Computed values

Within GGA-PBEsol, hexagonal TaSiC₂ in P6₃mc, hexagonal (P3m1 configuration, 50% heteroatomic pairs) is found to have an energy difference ΔE with respect to the P3m1 arrangement having 25% dissimilar-atom pairs of 81.78 meV per atom.

Within GGA-PBE, trigonal Mg₃MnZn₂O₆ in P3m1, trigonal (P3m1 configuration, 12% heteroatomic pairs) (remark: doubtful: it includes the strain energy of another functional's geometry) is found to have an energy difference ΔE with respect to the P3m1 arrangement having 25% dissimilar-atom pairs of -0.260 meV per atom.